Within r2SCAN+rVV10//rev-vdW-DF2, CH3CCH adsorbed on Ru(10-11) (remark: the same calculation in rev-vdW-DF2 missed its lab check on binding energies) is found to have a harmonic Gibbs free energy of adsorption at 10 Pa and 200 °C of -2.35 eV, a harmonic Gibbs free energy of adsorption at 10 Pa and 300 °C of -2.09 eV and a harmonic Gibbs free energy of adsorption at 10 Pa and 400 °C of -1.83 eV. Within optB88-vdW//rev-vdW-DF2, SiH₃F adsorbed on the Co/Si-terminated CoSi(100) surface (remark: the same calculation in rev-vdW-DF2 missed its lab check on binding energies; some starts fell apart, so it may be short-lived) is found to have a harmonic Gibbs free energy of adsorption at 10 Pa and 200 °C of 0.06 eV, a harmonic Gibbs free energy of adsorption at 10 Pa and 300 °C of 0.29 eV and a harmonic Gibbs free energy of adsorption at 10 Pa and 400 °C of 0.52 eV. Within RPBE//rev-vdW-DF2, Ir(111) with adsorbed CH₃NCH₂ (remark: the same calculation in rev-vdW-DF2 missed its lab check on binding energies) is found to have a harmonic Gibbs free energy of adsorption at 10 Pa and 200 °C of 0.57 eV, a harmonic Gibbs free energy of adsorption at 10 Pa and 300 °C of 0.86 eV and a harmonic Gibbs free energy of adsorption at 10 Pa and 400 °C of 1.14 eV. Within r2SCAN+rVV10//rev-vdW-DF2, SiCl₃I/t-MoSi₂(112) (Si-terminated) (remark: the same calculation in rev-vdW-DF2 missed its lab check on binding energies) is found to have a harmonic Gibbs free energy of adsorption at 10 Pa and 200 °C of 0.75 eV, a harmonic Gibbs free energy of adsorption at 10 Pa and 300 °C of 1.00 eV and a harmonic Gibbs free energy of adsorption at 10 Pa and 400 °C of 1.25 eV. acetylacetone (Hacac) adsorbed on the Rh(211) surface (Hacac: acetylacetone (enol)) was studied in r2SCAN+rVV10//rev-vdW-DF2 (remark: the same calculation in rev-vdW-DF2 missed its lab check on binding energies; the slab's lower magnetic state isn't used), where its harmonic Gibbs free energy of adsorption at 10 Pa and 200 °C equals -1.01 eV, its harmonic Gibbs free energy of adsorption at 10 Pa and 300 °C equals -0.72 eV and its harmonic Gibbs free energy of adsorption at 10 Pa and 400 °C equals -0.44 eV. ZnCl2 adsorbed on Cu(111) was studied in RPBE//rev-vdW-DF2 (remark: the same calculation in rev-vdW-DF2 missed its lab check on binding energies; some starts fell apart, so it may be short-lived), where its harmonic Gibbs free energy of adsorption at 10 Pa and 200 °C equals 0.87 eV, its harmonic Gibbs free energy of adsorption at 10 Pa and 300 °C equals 1.09 eV and its harmonic Gibbs free energy of adsorption at 10 Pa and 400 °C equals 1.31 eV. Within rev-vdW-DF2, CH₃CHCH₂/C54-TiSi₂(111) (Si-terminated) (remark: this method missed its lab check on binding energies) is found to have a harmonic Gibbs free energy of adsorption at 10 Pa and 200 °C of 0.60 eV, a harmonic Gibbs free energy of adsorption at 10 Pa and 300 °C of 0.88 eV and a harmonic Gibbs free energy of adsorption at 10 Pa and 400 °C of 1.16 eV. Within optB88-vdW//rev-vdW-DF2, Ni(111) with adsorbed N(CH₃)₃ (remark: the same calculation in rev-vdW-DF2 missed its lab check on binding energies) is found to have a harmonic Gibbs free energy of adsorption at 10 Pa and 200 °C of 0.09 eV, a harmonic Gibbs free energy of adsorption at 10 Pa and 300 °C of 0.34 eV and a harmonic Gibbs free energy of adsorption at 10 Pa and 400 °C of 0.59 eV. Within r2SCAN+rVV10//rev-vdW-DF2, AlClF₂ adsorbed on Al-terminated γ-TiAl(110) (remark: the same calculation in rev-vdW-DF2 missed its lab check on binding energies; the slab's lower magnetic state isn't used) is found to have a harmonic Gibbs free energy of adsorption at 10 Pa and 200 °C of -1.16 eV, a harmonic Gibbs free energy of adsorption at 10 Pa and 300 °C of -0.90 eV and a harmonic Gibbs free energy of adsorption at 10 Pa and 400 °C of -0.64 eV. HI adsorbed on the Al-terminated RuAl(100) surface was studied in rev-vdW-DF2 (remark: this method missed its lab check on binding energies), where its harmonic Gibbs free energy of adsorption at 10 Pa and 200 °C equals 0.68 eV, its harmonic Gibbs free energy of adsorption at 10 Pa and 300 °C equals 0.89 eV and its harmonic Gibbs free energy of adsorption at 10 Pa and 400 °C equals 1.10 eV. Within r2SCAN+rVV10//rev-vdW-DF2, MoBr4 adsorbed on Mo(321) (remark: the same calculation in rev-vdW-DF2 missed its lab check on binding energies) is found to have a harmonic Gibbs free energy of adsorption at 10 Pa and 200 °C of -5.46 eV, a harmonic Gibbs free energy of adsorption at 10 Pa and 300 °C of -5.18 eV and a harmonic Gibbs free energy of adsorption at 10 Pa and 400 °C of -4.90 eV. Within r2SCAN+rVV10//rev-vdW-DF2, Al(acac)I2* on Al/Rh-terminated RhAl(110) (acac: acetylacetonate) (remark: the same calculation in rev-vdW-DF2 missed its lab check on binding energies; an adsorbate has partly split; some starts fell apart, so it may be short-lived) is found to have a harmonic Gibbs free energy of adsorption at 10 Pa and 200 °C of -2.04 eV, a harmonic Gibbs free energy of adsorption at 10 Pa and 300 °C of -1.75 eV and a harmonic Gibbs free energy of adsorption at 10 Pa and 400 °C of -1.47 eV. Within RPBE//rev-vdW-DF2, CH₃C(CH₃)NH adsorbed on the Al-terminated Al₃Ta(110) surface (remark: the same calculation in rev-vdW-DF2 missed its lab check on binding energies) is found to have a harmonic Gibbs free energy of adsorption at 10 Pa and 200 °C of 0.62 eV, a harmonic Gibbs free energy of adsorption at 10 Pa and 300 °C of 0.87 eV and a harmonic Gibbs free energy of adsorption at 10 Pa and 400 °C of 1.12 eV. Within optB88-vdW//rev-vdW-DF2, TaI₃ adsorbed on the Si-terminated TaSi₂(10-12) surface (remark: the same calculation in rev-vdW-DF2 missed its lab check on binding energies; the surface itself rearranges) is found to have a harmonic Gibbs free energy of adsorption at 10 Pa and 200 °C of -3.44 eV, a harmonic Gibbs free energy of adsorption at 10 Pa and 300 °C of -3.13 eV and a harmonic Gibbs free energy of adsorption at 10 Pa and 400 °C of -2.82 eV. W(110) with adsorbed CH₃CHCH₂ was studied in optB88-vdW//rev-vdW-DF2 (remark: the same calculation in rev-vdW-DF2 missed its lab check on binding energies), where its harmonic Gibbs free energy of adsorption at 10 Pa and 200 °C equals -0.41 eV, its harmonic Gibbs free energy of adsorption at 10 Pa and 300 °C equals -0.13 eV and its harmonic Gibbs free energy of adsorption at 10 Pa and 400 °C equals 0.14 eV. Ir(Me-amd)(CO)2 adsorbed on Si-terminated IrSi(011) (axes b < a < c) (Me-amd: N,N'-dimethylacetamidinate) was studied in rev-vdW-DF2 (remark: this method missed its lab check on binding energies), where its harmonic Gibbs free energy of adsorption at 10 Pa and 200 °C equals -1.86 eV, its harmonic Gibbs free energy of adsorption at 10 Pa and 300 °C equals -1.50 eV and its harmonic Gibbs free energy of adsorption at 10 Pa and 400 °C equals -1.16 eV. Within r2SCAN+rVV10//rev-vdW-DF2, CH₃OH adsorbed on the Al-terminated Al₃Ti(110) surface (remark: the same calculation in rev-vdW-DF2 missed its lab check on binding energies) is found to have a harmonic Gibbs free energy of adsorption at 10 Pa and 200 °C of 0.40 eV, a harmonic Gibbs free energy of adsorption at 10 Pa and 300 °C of 0.63 eV and a harmonic Gibbs free energy of adsorption at 10 Pa and 400 °C of 0.86 eV. Within r2SCAN+rVV10//rev-vdW-DF2, SiHBr₃ adsorbed on the Si-terminated NbSi₂(10-12) surface (remark: the same calculation in rev-vdW-DF2 missed its lab check on binding energies; some starts fell apart, so it may be short-lived) is found to have a harmonic Gibbs free energy of adsorption at 10 Pa and 200 °C of 0.80 eV, a harmonic Gibbs free energy of adsorption at 10 Pa and 300 °C of 1.05 eV and a harmonic Gibbs free energy of adsorption at 10 Pa and 400 °C of 1.30 eV. SiCl3OCH(CH2N(CH3)2)(CH3) adsorbed on Ni-terminated δ-Ni2Si(100) (axes b < a < c) was studied in rev-vdW-DF2 (remark: this method missed its lab check on binding energies), where its harmonic Gibbs free energy of adsorption at 10 Pa and 200 °C equals -0.25 eV, its harmonic Gibbs free energy of adsorption at 10 Pa and 300 °C equals 0.05 eV and its harmonic Gibbs free energy of adsorption at 10 Pa and 400 °C equals 0.35 eV. Within optB88-vdW//rev-vdW-DF2, Co(0001) with adsorbed N₂ (remark: the same calculation in rev-vdW-DF2 missed its lab check on binding energies) is found to have a harmonic Gibbs free energy of adsorption at 10 Pa and 200 °C of 0.52 eV, a harmonic Gibbs free energy of adsorption at 10 Pa and 300 °C of 0.74 eV and a harmonic Gibbs free energy of adsorption at 10 Pa and 400 °C of 0.95 eV. Within r2SCAN+rVV10//rev-vdW-DF2, single-atom Br adsorbate on the mixed Hf+N termination of HfN(100) (remark: the same calculation in rev-vdW-DF2 missed its lab check on binding energies; the program warned about an electronic state) is found to have a harmonic Gibbs free energy of adsorption at 10 Pa and 200 °C of -3.64 eV, a harmonic Gibbs free energy of adsorption at 10 Pa and 300 °C of -3.44 eV and a harmonic Gibbs free energy of adsorption at 10 Pa and 400 °C of -3.24 eV. Within optB88-vdW//rev-vdW-DF2, WOF4 adsorbed on Si-terminated tetragonal WSi2(112) (remark: the same calculation in rev-vdW-DF2 missed its lab check on binding energies) is found to have a harmonic Gibbs free energy of adsorption at 10 Pa and 200 °C of 0.54 eV, a harmonic Gibbs free energy of adsorption at 10 Pa and 300 °C of 0.78 eV and a harmonic Gibbs free energy of adsorption at 10 Pa and 400 °C of 1.02 eV. Within r2SCAN+rVV10//rev-vdW-DF2, cyclo[CH2CH2CH2CH2CH2CH2] adsorbed on Mo/N-terminated β-Mo2N(001) (remark: the same calculation in rev-vdW-DF2 missed its lab check on binding energies) is found to have a harmonic Gibbs free energy of adsorption at 10 Pa and 200 °C of 0.27 eV, a harmonic Gibbs free energy of adsorption at 10 Pa and 300 °C of 0.50 eV and a harmonic Gibbs free energy of adsorption at 10 Pa and 400 °C of 0.72 eV. CH₃CH₂CH₂N(CH₃)CH₃ adsorbed on the Ni/Si-terminated NiSi(111) surface was studied in r2SCAN+rVV10//rev-vdW-DF2 (remark: the same calculation in rev-vdW-DF2 missed its lab check on binding energies), where its harmonic Gibbs free energy of adsorption at 10 Pa and 200 °C equals -0.21 eV, its harmonic Gibbs free energy of adsorption at 10 Pa and 300 °C equals 0.07 eV and its harmonic Gibbs free energy of adsorption at 10 Pa and 400 °C equals 0.35 eV.